First-principles data

| formula | symmetry | case | method | remark | surface energy σ [J/m^2] |
|---|---|---|---|---|---|
| B33 ZrNi | No. 63 | (001) slab, film thickness 6.1 Å | revPBE | doubtful: it includes the strain energy of another functional's geometry | 2.0 |